Calculated properties

Task: estimate the rev-vdW-DF2 result for TiMoSe3Te (P2_1/m).
Answer: average DOS within approximately ±0.4 eV of the Fermi level 0.347 states/eV per atom

Q: What does GGA-PBEsol give for Ni4GeSi3 (R3) (-0.5% biaxial strain in the (11-20) plane)?
A: The lattice parameter a is 6.345 Å, the cell length c is 7.857 Å, the volumetric mass density is 7.086 g/cm³, the average nearest-neighbour interatomic distance is 2.357 Å, the shortest Si nearest-neighbour distance is 2.333 Å and the longest Si–X distance (X = first-shell neighbor) is 2.814 Å.

Q: What does GGA-PBEsol give for Al2PAs (P-4m2) (on the lattice of Ga2PAs)?
A: The bulk elastic modulus is 85 GPa.

Q: What does WC give for ZrHf3O8 (Pmm2) (+1.5% biaxial strain in the (100) plane) (remark: doubtful)?
A: The orientationally averaged effective hole mass (harmonic average) is 1.171 mₑ.